formula	system	theory	remark	result
amorphous Ga-Zn-O with Ga:Zn = 5:1	Zn atom (bonded to 5 O; 3.19 Å from the defect) at an O vacancy with one H 2.9 Å away (charge -1; as H on metal; the missing O was bonded to 3 Ga; the metals nearest to the vacant site are Ga at 1.6 Å, Ga at 1.6 Å, Ga at 2.1 Å, Ga at 3.4 Å and Ga at 3.4 Å)	HSE06 on r²SCAN geometries	such values missed their lab check; a learned potential made the glass; metals trap two of the electrons	nuclear quadrupole coupling constant C_Q of ⁶⁷Zn 17.5 MHz
monoclinic hafnium dioxide	Sc-on-Hf substitution complexed with a Ta-on-Hf substitution, charge +1, spin 1/2, about C1 symmetry, nucleus: O with 3 Hf at 2.04 to 2.18 Å, 2.72 Å from the atom with the most spin	PBEsol on HSE06 geometries	the sign means little, as η is near 1	e²qQ/h for ¹⁷O 1.14 MHz
transition state of the gas-phase protolysis Pt(CH3O)(CH3)2Cp + CH3OH → Pt(CH3O)2(CH3)Cp + CH4	singlet path	ωB97X-D3(BJ)	-	r_H–C (forming bond) 1.30 Å; BO_Mayer(H–C) of the forming bond 0.53
conversion of SiHF(SiH3)2 and HOCl to HCl and SiHF(SiH3)(OSiH3) in an aqueous medium	undissociated molecules at 1 mol/L in pure water, no explicit solvent	DLPNO-CCSD(T)/CBS//B3LYP-D4 plus ωB97M-V/SMD solvation	checked against only a few measurements	ΔG_rxn at 25 °C -446.7 kJ/mol